With optB88-vdW, we obtain for monoclinic In8Si3GeO4 [C2, No. 5] (remark: doubtful: it includes the strain energy of another functional's geometry) an energy of mixing from In2GeO and In2SiO in the I-42d structure of 0.623 meV/atom.